DFT results

## orthorhombic ScSbTe3 (Pnma)
r2SCAN+rVV10 and r2SCAN results
strongest infrared line: 172 cm-1
strongest infrared line's intensity: 471 km/mol
total infrared intensity: 1696 km/mol
highest polar longitudinal frequency: 258 cm-1

## high-temperature yttrium borohydride
r2SCAN meta-GGA results
strongest infrared line: 2383 cm-1
strongest infrared line's intensity: 4624 km/mol
total infrared intensity: 9235 km/mol
highest polar longitudinal frequency: 2423 cm-1

## TmAgTe2 (P-421m)
r2SCAN+rVV10 and r2SCAN results
strongest infrared line: 116 cm-1
strongest infrared line's intensity: 260 km/mol
total infrared intensity: 694 km/mol
highest polar longitudinal frequency: 167 cm-1

## orthorhombic SrCaGa4O8 (Imm2)
r2SCAN meta-GGA results
strongest infrared line: 648 cm-1
strongest infrared line's intensity: 867 km/mol
total infrared intensity: 7654 km/mol
highest polar longitudinal frequency: 825 cm-1